Calculations on MgIn2SiO6 (No. 146) with DFT-r2SCAN yield a static dielectric constant ε0 of 12.2.
Calculations on In2Al5As4P3 (R3m) (+1% biaxial strain in the (0001) plane, other dimensions held) with DFT-r2SCAN yield a static dielectric constant ε0 of 11.0.
Calculations on TiNiB (No. 63) with DFT-HSE06 yield an electronic DOS in a window of about ±0.2 eV centered on the Fermi energy of 0.384 states/eV per atom.
With PBEsol+DMFT, we obtain for WMoAl2 (No. 6) (on the lattice of WMoNi2) a largest persistent d-electron local moment in the paramagnet of 0.039 Bohr magnetons, a largest instantaneous d-electron local moment of 1.698 Bohr magnetons and a quasiparticle mass enhancement of 1.040.
Calculations on TaNb2Se6H3 (No. 8) with HSE06+D3(BJ) yield a ΔEf of -0.90 eV atom⁻¹.
With r2SCANh, we obtain for cubic indium nitride (-2.4% biaxial strain in the (001) plane) a computed VBM–CBM gap of 0.41 eV. In the lab, unstrained InN (zincblende, F-43m) shows a band gap of 0.61 eV (direct).
Calculations on Zn2SnGeP4 (I-4) with DFT-HSE06 yield a computed VBM–CBM gap of 1.91 eV.
With DFT (LDA), we obtain for Pb3MgSe2Te2 (R3m) (+2% biaxial strain in the (10-10) plane) an average volume per atom of 28.8 Å3/atom.